compound & case & theory & remark & result \\
\hline
amorphous AlN & interstitial Co, mean over sites & HSE06 & this method missed its lab check in oxides; a learned potential made the glass & vertical level above valence band (charge 0 to +1) 1.71 eV; vertical level below conduction band (charge 0 to +1) 1.83 eV \\
melt-quenched amorphous Al$_{16}$Hf$_{12.3}$W$_{5.8}$O$_{65.9}$ & - & r²SCAN+rVV10 & a learned potential made the glass & harmonic heat capacity (500 K) 0.453 J/(g K); harmonic heat capacity (600 K) 0.473 J/(g K) \\
melt-quenched amorphous Hf–Lu–O–N (27.5 at.% Hf, 12.9 at.% Lu, 29.8 at.% O and 29.8 at.% N) & - & r²SCAN+rVV10 & a learned potential made the glass & mean Born charge (Hf) 4.64 e; mean Born charge (Lu) 3.67 e; mean Born charge (N) -3.23 e; mean Born charge (O) -2.64 e \\
amorphous Al50Y38Zr12 oxide & - & r²SCAN+rVV10 & a learned potential made the glass; this method failed its lab check; its conductivities tend to be low & Allen-Feldman thermal conductivity (100 K) 0.470 W/(m K); Allen-Feldman thermal conductivity (150 K) 0.678 W/(m K); Allen-Feldman thermal conductivity (200 K) 0.829 W/(m K); Allen-Feldman thermal conductivity (250 K) 0.937 W/(m K); Allen-Feldman thermal conductivity (400 K) 1.11 W/(m K); Allen-Feldman thermal conductivity (500 K) 1.17 W/(m K) \\